Simulation summary

cubic CoSi2 (Fm-3m), randomly distributed Rh_Co substitutional defects, 2.9 per 100 lattice sites, or 9% of the Co sites
functional: PBEsol
crystal density: 5.18 g/cc
volume change relative to the perfect crystal with the same number of lattice sites (uncertainty at least 0.5 percentage points): 1.6 %

monoclinic ZrO2 (P21/c), iridium replacing zirconium, charge 0, spin 1/2, about C1 symmetry, nucleus: Zr with 7 O at 2.05 to 2.26 Å, 3.2 Å from the atom with the most spin
functional: PBEsol on HSE06 geometries
remark: hardly checked against measurements for such a metal; the isotropic part lacks core polarization
Zr-91 spin-dipolar hyperfine constant A_dip (A∥ = A_iso + 2A_dip): -1.80 MHz

[Cr(C2H4NO2)(OH)(H2O)3]⁺ in aqueous solution, octahedral, quartet, ligand bound by 1 amine N and 1 carboxyl O; ligand, in any protonation state: glycinate
functional: ωB97M-V/SMD//B3LYP-D4 with 12 explicit outer waters
sum of IAO charges on the outer-shell water molecules: 0.33 e

amorphous Si40O40N18C10H14 cell representing SiOCN with 11 at.% H, reaction Si-O + H2S → Si-SH + H-O of one molecule with one Si-O bond, at one 1.63 Å bond picked for a low transition state, with the attacked Si bonded to 4 O, and the leaving O to 2 Si at an angle of 144° to the bond
functional: transition-state theory on r2SCAN+rVV10
remark: not checked against measurements; the glass is a bond-switching model; may be several orders of magnitude too high; no tunnelling or back reaction
decadic logarithm of the rate coefficient in s⁻¹ for a molecule in the site neighbouring the bond at 25 °C: -13.6
log10 per-bond rate (s⁻¹, equilibrated with 1 bar of gas, 25 °C): -13.6

pristine GaN(10-10), surface N atom (bonded to 3 Ga, and to Ti of the adsorbate; 0.1 Å below the adsorbate-free surface's top heavy atom; one of 2 alike) beside intact adsorbed TiCl4, coverage 1.01 per nm²
functional: HSE06 ΔSCF on r2SCAN+rVV10 geometries
remark: its lab check passed, but had no case like this; partly dissociated, with a bond stretched by over 18%
binding energy Eb of the nitrogen 1s level with respect to the vacuum level of the surface without adsorbates (calibrated to one measured line): 401.94 eV
N 1s chemical shift referenced to the substrate's own N 1s line: 0.15 eV

amorphous In-Ga oxide (In:Ga = 3:1), In atom (neighbours O at 2.05, 2.08, 2.11, 2.13 and 2.33 Å; nearest metal Ga at 2.99 Å; 3.94 Å from the defect) at interstitial H (charge +1; as a hydroxyl; nearest metals In at 2.4 Å, In at 2.6 Å, In at 2.6 Å, In at 2.8 Å and In at 2.9 Å)
functional: r2SCAN ΔSCF
remark: not checked against measurements; a learned potential made the glass; without the cell's charged background, about 0.2 eV higher per unit of positive charge
ΔEB(In 3d) with respect to the pristine-film In average: 0.45 eV

adsorbed Al(CH3)3 on Al-terminated Al3Ta(110) carrying 15.1 pre-adsorbed F per nm², 1.4 nm² cell
functional: rev-vdW-DF2
remark: the surface itself rearranges; the layer rearranges into a lower form than its reference; the layer has a lower arrangement that the search missed; the search may have missed a lower arrangement of the layer; may include a further rebuilding of the surface
shortest adsorbate-to-substrate C–Al bond distance: 2.03 angstrom
maximum Al-C bond length within the adsorbate: 2.29 angstrom

reduced-density amorphous InGaZnO4 (ρ = 4.75 g cm⁻³), O atom (bonded to 1 Ga and 2 Zn; 2.82 Å from the defect) at an O vacancy holding one H (charge -1; as H on metal; the missing O was bonded to 3 In; nearest metals In at 1.7 Å, In at 1.7 Å, In at 2.2 Å, Zn at 3.1 Å and Zn at 3.3 Å)
functional: LAK on r2SCAN geometries
remark: such values missed their lab check; a learned potential made the glass; it may ionize in a larger cell; metals trap two of the electrons, and in HSE06 such forms are almost never as stable as charge +1
¹⁷O quadrupolar coupling constant C_Q: 5.11 MHz

ring-opening step cyclo[CCCHCHCHCH]* -> CCHCHCHCHC* on the Pt(111) surface
functional: harmonic transition-state theory on r2SCAN+rVV10//rev-vdW-DF2
remark: the same calculation in rev-vdW-DF2 missed its lab check on barriers
log₁₀ of the forward rate constant kf (s⁻¹) at 200 °C: -0.2
log₁₀ of the forward rate constant kf (s⁻¹) at 300 °C: 2.2
log₁₀ of the forward rate constant kf (s⁻¹) at 400 °C: 3.8
log10(k_rev/s⁻¹) at 300 °C: 0.1

theta-Al2O3 (C2/m), Pd migration by the interstitial mechanism, path: the lowest for long-range travel along one line, charge 0
functional: r2SCAN
remark: not checked against measurements
ΔP_min, lowest principal value of the transition-state elastic dipole tensor less the orientational average of the ground-state one (P > 0 for expansion): -2.9 eV
intermediate principal value of the saddle-point elastic dipole tensor relative to the orientation-averaged ground state (positive = expansive): -1.8 eV
largest eigenvalue of ΔPij = Pij(saddle) − ⟨Pij(ground state)⟩ averaged over orientations (positive for lattice expansion): -0.4 eV

Mo at the Al site near the interface of a-Al2O3 on ML MoS2, 2.9 Å into the amorphous Al2O3 from interface 1, at a site bonded to 4 O
functional: HSE06+D3(BJ)
remark: one site in one model
integrated spin density in charge state +3: 0.00 Bohr magnetons
d_min of the Mo atom (bond to O, q = +3): 1.744 angstrom
intrinsic atomic orbital (IAO) partial charge of Mo in charge state +3: 1.99 e

vacant O site in amorphous In–Ta oxide (In:Ta = 5:1), Fermi level at the conduction band minimum, against ½O2
functional: r2SCAN
remark: a learned potential made the glass; not checked against measurements; single trapped electrons weren't searched, and may be lower in hybrids
standard deviation of the site-dependent formation energy for the charge state q = +2: 0.79 eV

clean (111) surface of iridium, C atom (in a molecule with no bond to the surface; bonded to 3 H and Si; one of 6 alike) of intact adsorbed SiMe3(NHSiMe3), coverage 0.98 per nm²
functional: r2SCAN ΔSCF on r2SCAN+rVV10 geometries
remark: not checked against measurements; at best metastable, as a reacted form is lower
initial-state part of the C 1s shift (relative to C bonded to 3 H and Si in gaseous SiMe3(NHSiMe3), after adding the adsorbate-free surface's work function): 0.77 eV

Os2Al3 (I4/mmm), O at a vacancy of Os near Os on Al's site, replacing one 4e Al atom
functional: RPBE + defect scattering theory
remark: not checked against measurements; spin-orbit coupling would change it
orientationally averaged specific residual resistivity (dilute limit): 80.1 μΩ cm per at.%

4H-SiC (P63mc), arsenic replacing silicon neighboring magnesium replacing silicon, 4H polytype, charge 0, spin 1/2, on the quasi-cubic site of Si and the quasi-cubic site of Si, about C1 symmetry, nucleus: As with 4 C at 1.86 to 1.93 Å, part of the defect, 5.01 Å from the atom with the most spin
functional: PBEsol on HSE06 geometries
CQ(⁷⁵As): -38.2 MHz
Voronoi spin population of the atom: 0.002 electrons

[V(NH3)(H2O)5]³⁺/[V(NH3)(H2O)5]²⁺ redox couple in water
functional: ωB97M-V/SMD//B3LYP-D4 with no outer waters and a literature proton hydration energy
remark: this method missed its lab check; the method's mean absolute error on like measurements is 0.49 V
E°_red (vs. SHE): 0.66 V

α-quartz SiO2, sulfur replacing oxygen neighboring interstitial hydrogen, charge 0, spin 1/2, about C1 symmetry, nucleus: O with 2 Si at 1.61 Å, 2.55 Å from the atom with the most spin
functional: HSE06
remark: this charge is never the stable one
p-projected spin magnetization within the atom's PAW sphere: 0.010 electrons

clean (0001) surface of ruthenium, gain peak (mostly the C-H stretch of CH3 bonded to C; the higher in wavenumber of 2 such) in the infrared difference spectrum (after less before, reacting groups only, field normal to the surface, 20 cm-1 line width) of the step Cu(acac)2 → Cu(acac)* + acac*, 1.0 nm² cell
functional: r2SCAN+rVV10
remark: such values missed their lab check in r2SCAN+rVV10; the product may have lower forms
harmonic normal-mode frequency: 2990 cm⁻¹

corundum-type Ga2O3, carbon replacing oxygen, charge -1, 1 unpaired electron
functional: HSE06
d_C–Ga (2 nearest Ga): 1.92 angstrom
spring constant along the C–Ga axis for each of the 2 nearest Ga atoms: 12.9 eV/Å²
C–Ga distance (3rd to 4th nearest Ga atoms): 2.05 angstrom
C–Ga stretching force constant for the 3rd to 4th nearest Ga atoms: 5.1 eV/Å²

Br-substituted ZnO (P63mc, O-site dopant fraction 1.39%, dopant density 5.9×10²⁰ cm⁻³), periodic array of neutral dopants, at the undoped r2SCAN lattice, no spin-orbit coupling
functional: TASK on r2SCAN geometries
remark: the same calculation in HSE06 missed its lab check
Fermi level position with respect to the valence band edge (EF − Ev): 2.836 eV
shift of the absorption edge to higher energy: 0.863 eV
optical (conductivity) effective mass of electrons: 0.397 m_0
bare plasma frequency ωp: 1.43 eV

rutile TiO2 (P42/mnm), Pt on Ti's site, charge -1, spin 1/2, about D2h symmetry, nucleus: Ti with 6 O at 1.88 to 1.99 Å, 3.58 Å from the atom with the most spin, mean of 4 alike
functional: HSE06
Voronoi spin population of the atom: 0.079 electrons
p-projected spin magnetization within the atom's PAW sphere: 0.001 electrons
d-orbital spin population in the atom's PAW sphere: 0.080 electrons

interstitial O in non-crystalline In-Zn oxide of metal ratio In:Zn = 1:2, at a site where it rests at charge 0 as a peroxide ion, with O bonded to Zn at 1.97 Å, Zn at 2.08 Å, and O bonded to In at 2.13 Å, In at 2.23 Å, Zn at 2.42 Å
functional: HSE06
remark: a learned potential made the glass; not checked against measurements, and a related check on crystals missed; a single hole may be bound too weakly; one site in one model; includes a lasting rearrangement of the glass
effective correlation energy U: -0.73 eV

sodium and scandium co-doped zinc blende ZnO, 25 at.% Na and 25 at.% Sc on the cation sublattice, stress-free, one quasi-random Zn24Na12Sc12O48 cell
functional: HSE06 on r2SCAN+rVV10 geometries
remark: not checked against measurements
energy relative to the rock salt phase: 147.1 meV per formula unit

SiH2I2* dissociation to SiHI2* + H* over Si-precovered, Si-terminated NbSi2(10-12) (13.7 adatoms/nm²), 1.53 nm² cell
functional: harmonic transition-state theory on rev-vdW-DF2
remark: this method missed its lab check on clean surfaces' barriers; the layer has a lower arrangement that the search missed
log₁₀ of the forward rate constant kf (s⁻¹) at 200 °C: 7.6
log₁₀ of the forward rate constant kf (s⁻¹) at 300 °C: 8.4
log₁₀ of the forward rate constant kf (s⁻¹) at 400 °C: 9.0
log10 of the reverse rate constant in s⁻¹ at 300 °C, per site at unit coverages: 0.6
log10 of the reaction probability per gas-surface collision at 300 °C: -3.0

MgO (Fm-3m), vacancy of Mg, net spin 1 μB at charge -1 and 0 μB at charge -2
functional: DD-r2SCAN
remark: such values missed their lab check
vertical optical emission energy, conduction band to defect, charge -1 before capture: 4.79 eV
vertical photoionisation energy for electron release from charge state -2: 7.86 eV
vertical emission energy for radiative hole capture at charge state -2: 0.76 eV
vertical optical ionization energy, hole to the valence band, initial charge state -1: 3.83 eV

ZnO, silver replacing zinc neighboring silicon replacing zinc, charge +2, C1 symmetry, local vibrational mode: the 4th highest of 4, mostly of atoms other than the defect's Si
functional: r2SCAN
remark: its lab check passed, but had no case like this
harmonic vibrational frequency shift on substituting ³⁰Si for the defect's ²⁸Si: -0.9 cm⁻¹

rutile SnO2 (P42/mnm), In on Sn's site next to interstitial H, charge +1, spin 1/2, about C1 symmetry, nucleus: Sn with 6 O at 2.00 to 2.17 Å, 2.17 Å from the atom with the most spin
functional: HSE06
Voronoi spin population of the atom: -0.006 electrons
s-orbital spin population in the atom's PAW sphere: -0.003 electrons
p-projected spin magnetization within the atom's PAW sphere: -0.006 electrons
d-orbital spin population in the atom's PAW sphere: -0.003 electrons
f-orbital spin population in the atom's PAW sphere: 0.001 electrons

(111)-oriented SrTiO3/BaZrO3 perovskite superlattice, 1 and 1 cation planes in turn, stress-free, space group I-4
functional: r2SCAN+rVV10
remark: not checked against measurements; its symmetry isn't settled
O contribution to the valence band maximum: 0.99
Ti contribution to the conduction band minimum: 0.72
Zr contribution to the conduction band minimum: 0.20

monoclinic HfO2, scandium replacing hafnium neighboring silicon replacing hafnium, charge 0, spin 1/2, about C1 symmetry, nucleus: O with 1 O at 2.10 Å and 3 Hf at 2.10 to 2.16 Å, 2.1 Å from the atom with the most spin
functional: HSE06
remark: a lower, rearranged state exists
principal component of A(¹⁷O) with the smallest absolute value: -3.18 MHz
¹⁷O HFC principal value Aii (second largest in magnitude): -3.72 MHz
¹⁷O principal hyperfine coupling constant (largest in magnitude): -229 MHz
core-polarisation term of the isotropic ¹⁷O HFCC: 64.2 MHz

Al(CH2CHCH2)Cl2* dissociation to AlCl2* + CH2CHCH2* on Ni2Al3(10-11)-Al
functional: rev-vdW-DF2
remark: this method missed its lab check
energy barrier for the surface reaction from the adsorbed initial state: 0.45 eV
transition-state energy relative to the gas-phase reactant: -2.34 eV

zero-bias junction of FE Hf0.5Zr0.5O2(001) (Pca2_1) with N-terminated TiN(111) on both sides, 8 cation planes thick, ordered alloy, rock-salt TiN strained to fit the film, abrupt single-domain model, polarization counted from cubic fluorite, with 1 O removed for each outermost cation at its top interface, polarized toward the top interface
functional: r2SCAN+rVV10
remark: not checked against measurements; an electrode reconstructed
normal component of the zero-field polarization for the geometry of the film's central layers, measured from centrosymmetric cubic fluorite: 45.1 μC/cm2
electric flux density at the center of the film: 42.8 μC/cm2
mid-film strain along the film normal, referenced to bulk with identical in-plane lattice constants: 0.4 %

aqueous Si(SiH3)3–Cl + H2O reaction (Si–Cl cleavage, cluster model of Si following a halogen etch), no further explicit waters, etchant at 1 mol/L, direct path with no adduct
functional: PBE0-D3(BJ)/SMD//B3LYP-D4
remark: this method missed its lab check
G(reactant complex) − G(separated reactants) at 25 °C: 17.7 kJ mol⁻¹
transition-state free energy relative to infinitely separated reactants at 25 °C (Si–O bond forms as Si–Cl bond breaks, with H transfer): 107.0 kJ mol⁻¹
relative free energy of the product complex (PC) at 25 °C, with the sum of the isolated reactants set to zero: 34.7 kJ mol⁻¹